According to LDA, TlGaPAs in Pmm2 (+1% uniaxial strain along [001]) has an energy relative to the unstrained cell of 0.469 meV/atom and a uniaxial stress, positive in tension of 0.632 GPa.
At the MACE-MPA-0 (machine-learned potential) level, AgScSe2 in #141 (+2% uniaxial strain along [110]) shows an energy relative to the unstrained cell of 1.373 meV/atom and a uniaxial stress, positive in tension of 0.976 GPa.
At the CHGNet 0.3.0 (machine-learned potential) level, cobalt(II) tantalate (CoTa2O6) in #12 (-2.4% biaxial strain in the (001) plane, other dimensions held) shows an energy relative to the unstrained cell of 11.57 meV/atom and a mean in-plane stress, positive in tension of -6.284 GPa.
According to GFN1-xTB (tight binding), SnGe in #186 (-2.4% uniaxial strain along [0001]) has an energy relative to the unstrained cell of 4.778 meV/atom and a uniaxial stress, positive in tension of -2.208 GPa.